Computed values

crystal & symmetry & system & method & remark & result \\
\hline
NaSbTi$_{2}$O$_{6}$ & #12 & - & DFT (PBEsol) & without LO-TO splitting & ω$_{max}$(Γ) 808 cm^-1 \\
Nb2MoCo & P4/mmm & +3.6% uniaxial strain along [001], other dimensions held & DFT-LDA & - & density of states within about 0.2 eV of the Fermi energy 1.053 states/eV per atom; Fermi-surface average of v$_{F}$ 2.820 10⁵ m/s; maximum site-projected spin moment 0.000 Bohr magnetons \\